Within transition-state theory on r2SCAN+rVV10, MoO2Cl2 adsorbed on a full inhibitor layer of acetylacetone (enol) (bound by Hacac → C5H7O2* + H*; 0.7 per nm²) on a-SiO2 (4.1 OH/nm²) (supercell area of 1.45 nm²) (remark: not checked against measurements; one patch of a glass that a learned potential made; the slab has a lower form; with estimated vibrations) is found to have an Arrhenius desorption activation energy of the intact molecule at 400 °C of 0.78 eV, a log10(A_des / s⁻¹) for molecular desorption at 400 °C of 16.4, a base-10 logarithm of the rate constant for desorption of the intact molecule in s⁻¹ at 250 °C of 8.9, a base-10 logarithm of the rate constant for desorption of the intact molecule in s⁻¹ at 400 °C of 10.6 and a base-10 logarithm of the rate constant for desorption of the intact molecule in s⁻¹ at 550 °C of 11.6.
Bis(cyclopentadienyl)ruthenium adsorbed on a full inhibitor layer of ethanol (bound by EtOH → C2H5O* + ½ H2; 4.7 per nm²), less one molecule per cell, on bare Cu(111) (1.48 nm² cell) was studied in transition-state theory on rev-vdW-DF2//r2SCAN+rVV10 (remark: not checked against measurements; with estimated vibrations), where its Arrhenius desorption activation energy of the intact molecule at 250 °C equals 0.37 eV, its base-10 logarithm of the rate constant for desorption of the intact molecule in s⁻¹ at 150 °C equals 11.9 and its base-10 logarithm of the rate constant for desorption of the intact molecule in s⁻¹ at 250 °C equals 12.8.
MoCl5 adsorbed on a full inhibitor layer of acetylacetone (enol) (bound by Hacac + OH* → C5H7O2* + H2O; 2.8 per nm²), less one molecule per cell, on Cu2O(100) slab with 5.6 bridge-bonded OH per nm² (native Cu oxide model) (supercell area of 1.43 nm²) was studied in transition-state theory on r2SCAN+rVV10 (remark: not checked against measurements; with estimated vibrations), where its Arrhenius desorption activation energy of the intact molecule at 400 °C equals 2.71 eV, its log10(A_des / s⁻¹) for molecular desorption at 400 °C equals 16.9, its base-10 logarithm of the rate constant for desorption of the intact molecule in s⁻¹ at 250 °C equals -9.2, its base-10 logarithm of the rate constant for desorption of the intact molecule in s⁻¹ at 400 °C equals -3.3 and its base-10 logarithm of the rate constant for desorption of the intact molecule in s⁻¹ at 550 °C equals 0.3.
Tetrakis(dimethylamido)hafnium adsorbed on a full inhibitor layer of dichlorodimethylsilane (bound by SiMe2Cl2 + H* → SiC2H6Cl* + HCl; 2.6 per nm²), less one molecule per cell, on amorphous Si3N4 with 4.3×10¹⁴ cm⁻² NH2 and 4.3×10¹⁴ cm⁻² NH (supercell area of 1.16 nm²) was studied in transition-state theory on ωB97M-V//r2SCAN+rVV10 (remark: not checked against measurements; one patch of a glass that a learned potential made; the slab has a lower form; with estimated vibrations), where its Arrhenius desorption activation energy of the intact molecule at 250 °C equals 0.91 eV, its base-10 logarithm of the rate constant for desorption of the intact molecule in s⁻¹ at 150 °C equals 8.3, its base-10 logarithm of the rate constant for desorption of the intact molecule in s⁻¹ at 250 °C equals 10.4 and its base-10 logarithm of the rate constant for desorption of the intact molecule in s⁻¹ at 350 °C equals 11.8.
Pivalic acid adsorbed on TiN(100) (clean surface) (supercell area of 1.16 nm²) was studied in transition-state theory on r2SCAN+rVV10 (remark: not checked against measurements), where its Arrhenius desorption activation energy of the intact molecule at 250 °C equals 1.31 eV, its log10(A_des / s⁻¹) for molecular desorption at 250 °C equals 17.8, its base-10 logarithm of the rate constant for desorption of the intact molecule in s⁻¹ at 150 °C equals 2.2, its base-10 logarithm of the rate constant for desorption of the intact molecule in s⁻¹ at 250 °C equals 5.2, its base-10 logarithm of the rate constant for desorption of the intact molecule in s⁻¹ at 350 °C equals 7.2 and its base-10 logarithm of the rate constant for desorption of the intact molecule in s⁻¹ at 450 °C equals 8.7.
MoO2Br2 adsorbed on amorphous Al2O3 with 7.2 OH per nm² (1.11 nm² cell) was studied in transition-state theory on r2SCAN+rVV10 (remark: not checked against measurements; includes a surface proton's move; one patch of a glass that a learned potential made; the slab has a lower form), where its Arrhenius desorption activation energy of the intact molecule at 250 °C equals 1.60 eV, its log10(A_des / s⁻¹) for molecular desorption at 250 °C equals 18.3, its base-10 logarithm of the rate constant for desorption of the intact molecule in s⁻¹ at 150 °C equals -0.7, its base-10 logarithm of the rate constant for desorption of the intact molecule in s⁻¹ at 250 °C equals 3.0, its base-10 logarithm of the rate constant for desorption of the intact molecule in s⁻¹ at 350 °C equals 5.4 and its base-10 logarithm of the rate constant for desorption of the intact molecule in s⁻¹ at 450 °C equals 7.2.
Within transition-state theory on r2SCAN+rVV10, HfCl4 adsorbed on a full inhibitor layer of pyrrole (bound by pyrrole + OH* → C4H4N* + H2O; 3.3 per nm²), less one molecule per cell, on a-HfO2 (6.7 OH/nm²) (supercell area of 1.19 nm²) (remark: not checked against measurements; one patch of a glass that a learned potential made; with estimated vibrations) is found to have an Arrhenius desorption activation energy of the intact molecule at 250 °C of 2.23 eV, a log10(A_des / s⁻¹) for molecular desorption at 250 °C of 17.4, a base-10 logarithm of the rate constant for desorption of the intact molecule in s⁻¹ at 150 °C of -9.1, a base-10 logarithm of the rate constant for desorption of the intact molecule in s⁻¹ at 250 °C of -4.0 and a base-10 logarithm of the rate constant for desorption of the intact molecule in s⁻¹ at 350 °C of -0.6.
Bis(dimethylamino)dimethylsilane adsorbed on amorphous WO3 with 4.1 OH per nm² (a model of tungsten's native oxide) (1.46 nm² cell) was studied in transition-state theory on ωB97M-V//r2SCAN+rVV10 (remark: not checked against measurements; one patch of a glass that a learned potential made), where its Arrhenius desorption activation energy of the intact molecule at 250 °C equals 1.11 eV, its base-10 logarithm of the rate constant for desorption of the intact molecule in s⁻¹ at 150 °C equals 7.9, its base-10 logarithm of the rate constant for desorption of the intact molecule in s⁻¹ at 250 °C equals 10.5 and its base-10 logarithm of the rate constant for desorption of the intact molecule in s⁻¹ at 350 °C equals 12.2.
Within transition-state theory on rev-vdW-DF2//r2SCAN+rVV10, acetylacetone (enol) adsorbed on a-Ta2O5 (4.7 OH/nm²) (supercell area of 1.27 nm²) (remark: not checked against measurements; one patch of a glass that a learned potential made; the slab has a lower form) is found to have an Arrhenius desorption activation energy of the intact molecule at 250 °C of 1.07 eV, a base-10 logarithm of the rate constant for desorption of the intact molecule in s⁻¹ at 150 °C of 6.2, a base-10 logarithm of the rate constant for desorption of the intact molecule in s⁻¹ at 250 °C of 8.7, a base-10 logarithm of the rate constant for desorption of the intact molecule in s⁻¹ at 350 °C of 10.3 and a base-10 logarithm of the rate constant for desorption of the intact molecule in s⁻¹ at 450 °C of 11.5.
Within transition-state theory on HSE06-D3(BJ)//r2SCAN+rVV10, tricarbonyl(1,3-cyclohexadiene)ruthenium adsorbed on hydroxylated monoclinic ZrO2(-111), with 4.5 bridging OH per nm² (1.33 nm² cell) (remark: not checked against measurements) is found to have an Arrhenius desorption activation energy of the intact molecule at 250 °C of 0.89 eV, a base-10 logarithm of the rate constant for desorption of the intact molecule in s⁻¹ at 150 °C of 7.7, a base-10 logarithm of the rate constant for desorption of the intact molecule in s⁻¹ at 250 °C of 9.7, a base-10 logarithm of the rate constant for desorption of the intact molecule in s⁻¹ at 350 °C of 11.1 and a base-10 logarithm of the rate constant for desorption of the intact molecule in s⁻¹ at 450 °C of 12.0.
GeH4 adsorbed on Si(100)-(2×1), with one Cl on each dimer atom (1.18 nm² cell) was studied in transition-state theory on HSE06-D3(BJ)//r2SCAN+rVV10 (remark: not checked against measurements), where its Arrhenius desorption activation energy of the intact molecule at 250 °C equals 0.07 eV, its base-10 logarithm of the rate constant for desorption of the intact molecule in s⁻¹ at 150 °C equals 12.4, its base-10 logarithm of the rate constant for desorption of the intact molecule in s⁻¹ at 250 °C equals 12.5, its base-10 logarithm of the rate constant for desorption of the intact molecule in s⁻¹ at 350 °C equals 12.6 and its base-10 logarithm of the rate constant for desorption of the intact molecule in s⁻¹ at 450 °C equals 12.7.
Within transition-state theory on r2SCAN+rVV10, tetrakis(dimethylamido)hafnium adsorbed on a full inhibitor layer of trimethoxy(propyl)silane (bound by Si(nPr)(OMe)3 → SiC5H13O2* + CH2O* + ½ H2; 2.0 per nm²), less one molecule per cell, on bare W(110) (1.48 nm² cell) (remark: not checked against measurements; the reference layer relaxed to a lower form; with estimated vibrations) is found to have an Arrhenius desorption activation energy of the intact molecule at 250 °C of 2.05 eV, a log10(A_des / s⁻¹) for molecular desorption at 250 °C of 23.7, a base-10 logarithm of the rate constant for desorption of the intact molecule in s⁻¹ at 150 °C of -0.7, a base-10 logarithm of the rate constant for desorption of the intact molecule in s⁻¹ at 250 °C of 3.9 and a base-10 logarithm of the rate constant for desorption of the intact molecule in s⁻¹ at 350 °C of 7.1.
Within transition-state theory on optB88-vdW//r2SCAN+rVV10, trimethylaluminium adsorbed on a full inhibitor layer of (dimethylamino)trimethylsilane (bound by SiMe3(NMe2) → SiC5H14N* + ½ H2; 1.9 per nm²), less one molecule per cell, on clean (0001) facet of Ru (supercell area of 1.57 nm²) (remark: not checked against measurements; with estimated vibrations) is found to have an Arrhenius desorption activation energy of the intact molecule at 250 °C of 1.66 eV, a base-10 logarithm of the rate constant for desorption of the intact molecule in s⁻¹ at 150 °C of -1.3, a base-10 logarithm of the rate constant for desorption of the intact molecule in s⁻¹ at 250 °C of 2.5 and a base-10 logarithm of the rate constant for desorption of the intact molecule in s⁻¹ at 350 °C of 5.1.
Within transition-state theory on r2SCAN+rVV10, bis(cyclopentadienyl)dihydridomolybdenum adsorbed on a full inhibitor layer of aniline (bound by aniline → C6H6N* + ½ H2; 2.6 per nm²) on bare Mo(110) (1.54 nm² cell) (remark: not checked against measurements; with estimated vibrations) is found to have an Arrhenius desorption activation energy of the intact molecule at 250 °C of 0.66 eV, a log10(A_des / s⁻¹) for molecular desorption at 250 °C of 17.0, a base-10 logarithm of the rate constant for desorption of the intact molecule in s⁻¹ at 150 °C of 9.1, a base-10 logarithm of the rate constant for desorption of the intact molecule in s⁻¹ at 250 °C of 10.7 and a base-10 logarithm of the rate constant for desorption of the intact molecule in s⁻¹ at 350 °C of 11.7.
Within transition-state theory on optB88-vdW//r2SCAN+rVV10, tetrakis(ethylmethylamido)hafnium adsorbed on amorphous MoO3 with an OH density of 4.1 nm⁻², as a model of native Mo oxide (supercell area of 1.46 nm²) (remark: not checked against measurements; an electron probably moves on adsorption; one patch of a glass that a learned potential made) is found to have an Arrhenius desorption activation energy of the intact molecule at 250 °C of 2.22 eV, a base-10 logarithm of the rate constant for desorption of the intact molecule in s⁻¹ at 150 °C of -7.7, a base-10 logarithm of the rate constant for desorption of the intact molecule in s⁻¹ at 250 °C of -2.6, a base-10 logarithm of the rate constant for desorption of the intact molecule in s⁻¹ at 350 °C of 0.9 and a base-10 logarithm of the rate constant for desorption of the intact molecule in s⁻¹ at 450 °C of 3.3.